Crystal, Space group, Case, Functional, Remark, Result
GeO6Tc2, No. 162, -, DFT (r2SCAN), -, "maximum local moment m_max 1.06 Bohr magnetons; magnetization 0.00 T; lowest energy among non-FM spin configurations, referenced to FM -57 meV per magnetic atom"
ordered ZnSnAs1.5P0.5, No. 9, -, r2SCAN+rVV10, -, crystallographic density Dx 5.34 g cm⁻³; formation energy ΔEcp relative to the most competing phases 3 meV per atom; cohesive energy of the solid 3.13 eV per atom
BErH6, No. 2, -, HSE06+D3, -, heat of formation -0.4 eV per atom
GeHoLi (11-21), No. 189, alternative termination, DFT (r2SCAN), -, γ_surf 1.3 J/m^2
Cs2F5KMoO, No. 107, -, DFT (r2SCAN), the magnetic order is undecided, net magnetization 0.0 Bohr magnetons per atom
CaK3Te7Y3, No. 156, -, DFT (r2SCAN), -, crystallographic density Dx 4.38 g cm⁻³; formation energy ΔEcp relative to the most competing phases 38 meV per atom; cohesive energy of the solid 4.02 eV per atom
BaLaO5Ta, No. 19, without spin polarization, DFT (r2SCAN), -, crystallographic density Dx 7.31 g cm⁻³; cohesive energy of the solid 6.92 eV per atom
GdHfLiO4, No. 58, -, DFT (r2SCAN), -, crystallographic density Dx 7.68 g cm⁻³; formation energy ΔEcp relative to the most competing phases 6 meV per atom; cohesive energy of the solid 6.77 eV per atom